At the r2SCAN+rVV10 level, rhombohedral RbK2SbCl6 (R3, rhombohedral) shows a shortest Sb–Cl bond length of 2.61 Å, a shortest K–Cl bond length of 3.08 Å and a shortest Rb–Cl bond length of 3.17 Å.
At the r²SCAN level, orthorhombic LuPtSi (Pnma, orthorhombic) (remark: metallic, and in good metals electrons carry most of the heat) shows a B/G of 2.12, a longitudinal sound velocity of 4.46 km/s, a transverse elastic wave velocity vt of 2.40 km/s, a Debye sound velocity vD of 2.68 km/s, a θ_Debye of 306 K and a minimum lattice thermal conductivity of 0.76 W/m-K.
At the r²SCAN level, tetragonal TiTaFe2Ir2Al2 (P-4m2, tetragonal) shows a formation energy of -0.69 eV per atom.
At the r²SCAN level, orthorhombic LaCo2Zn3 (Pmma, orthorhombic) shows a volume scaling exponent of the magnetic moment of 1.22 and a K of 87.0 GPa.
At the r²SCAN level, monoclinic Mg2Ag8Sb (C2/m, monoclinic) shows a volume per atom of 18.2 Å^3/atom.
According to r2SCAN+U, orthorhombic CsAgFeF6 (Pnma, orthorhombic) has a mean Bader atomic volume of cesium of 36.3 Å3, a mean Bader atomic volume of silver of 14.8 Å3, a mean Bader atomic volume of iron of 7.2 Å3 and a mean Bader atomic volume of fluorine of 14.8 Å3.
At the r2SCAN+rVV10 level, monoclinic CsRbKI3 (P2_1/m, monoclinic) shows a Rb quadrupolar coupling constant CQ (absolute value) of 5.51 MHz, a highest-frequency Rb NQR line of 2.79 MHz, an electric field gradient (EFG) Vzz at potassium nuclei of 1.42 ×10²¹ V/m², an EFG asymmetry parameter η at the K site of 0.22, a K quadrupolar coupling constant CQ (absolute value) of 2.08 MHz and a highest-frequency K NQR line of 1.05 MHz.
According to r2SCAN+rVV10, CeAg2Se3 (P21/m) has an E_hull of 69 meV per atom, a cohesive energy per atom of 4.08 eV per atom and a ρ_calc of 6.85 g/cm³.
According to r²SCAN, monoclinic CuAg2Zn8 (C2/m, monoclinic) has a volume per atom of 14.2 Å^3/atom.
According to r²SCAN, monoclinic Ca3Mg7Zn4 (C2/m, monoclinic) has a mean net atomic charge of Ca from Bader analysis of 1.33 e, a mean net atomic charge of Mg from Bader analysis of 0.98 e and a mean net atomic charge of Zn from Bader analysis of -2.72 e.
At the r²SCAN level, tetragonal RbK2AsO4 (I-42m, tetragonal) shows a K quadrupolar coupling constant CQ (absolute value) of 7.12 MHz, a highest-frequency K NQR line of 3.56 MHz, an electric field gradient (EFG) Vzz at arsenic nuclei of 0.90 ×10²¹ V/m², an EFG asymmetry parameter η at the As site of 0.00, an As quadrupolar coupling constant CQ (absolute value) of 6.79 MHz and a highest-frequency As NQR line of 3.40 MHz.
According to r²SCAN, orthorhombic Cu2TiS3 (Cmc2_1, orthorhombic) has a volume per atom of 18.6 Å^3/atom.